DFT results

crystal, system, functional, remark, oxygen-17 quadrupolar coupling C_Q [MHz]
"a-InGaZnO4 (low density, 4.75 g/cc)", "O atom (bonded to 1 Ga and 2 Zn; to 1 In, 1 Ga and 2 Zn without the defect; 3.35 Å from the defect) at interstitial H (charge -1; as a hydroxyl; nearest metals Zn at 2.4 Å, In at 2.7 Å, In at 2.8 Å, Zn at 2.9 Å and In at 2.9 Å)", HSE06 on r2SCAN geometries, "such values missed their lab check; a learned potential made the glass; metals trap two of the electrons, and in HSE06 such forms are almost never as stable as charge +1; includes a lasting rearrangement of the glass; the sign means little, as η is near 1", -4.17